Within a mean-field microkinetic model on rev-vdW-DF2 (worse than guessing on published processes), the thermal ALD cycle Pt(CH₂CHCH₂)₂ / purge / CH₃OH / purge for Pt on Pt(111) (doses: 10 Pa for 2 s then 100 Pa for 10 s, with 5 s purges) (remark: this model missed its lab check; the precursor already loosens a ligand as it lands; the model has no sink for the precursor's carbon, so any that stays limits growth; unlimited, CVD-like growth from an endless supply of gas, with solid C favoured) is found to have a net Pt gain per ALD cycle at a substrate temperature of 100 °C of 63 atoms/nm², a net Pt gain per ALD cycle at a substrate temperature of 200 °C of 15000 atoms/nm² and a net Pt gain per ALD cycle at a substrate temperature of 400 °C of 20 atoms/nm².